compound & symmetry & method & remark & result \\
\hline
Cs$_{2}$PtO$_{4}$ & I4/mmm, tetragonal & r²SCAN+rVV10 & - & maximum local moment m$_{max}$ 0.46 μB; magnetic polarization J 0.00 T; energy by which FM order is favored over the best competing order -3 meV per magnetic atom \\
Cu$_{3}$Cr$_{3}$S$_{4}$I$_{4}$ & R3m, rhombohedral & DFT-r2SCAN & - & volumetric mass density 5.21 g cm⁻³; E$_{hull}$ (compound itself excluded from the hull) 149 meV per atom; atomisation energy per atom 3.30 eV per atom \\
Na2FeGaO4 & R-3m & r²SCAN+U & the magnetic order is undecided & magnetization M 0.6 μB per atom \\
AgAuPS$_{3}$ & C2, monoclinic & r²SCAN, on the structure from r²SCAN+D4, of the electrons alone & - & n (r²SCAN) 2.710; r2SCAN birefringence 0.220 \\